DFT results

crystal  system  theory  remark  C_Q(¹⁷O) [MHz]  asymmetry parameter of the nuclear quadrupole interaction
low-density amorphous InGaZnO₄ (4.75 g/cm³)  O atom (of a hydroxyl; neighbours Zn at 2.00 Å (which has 4 O), Zn at 2.01 Å (4 O), Zn at 2.06 Å (4 O); H at 0.998 Å; 1.0 Å from the defect) at interstitial H (charge -1; as a hydroxyl; nearest metals Zn at 2.4 Å, Zn at 2.4 Å, Zn at 2.5 Å, Zn at 2.5 Å and Ga at 2.6 Å)  HSE06 on r2SCAN geometries  such values missed their lab check; a learned potential made the glass; it may ionize in a larger cell; metals trap two of the electrons, and in HSE06 such forms are almost never as stable as charge +1  -4.60  0.61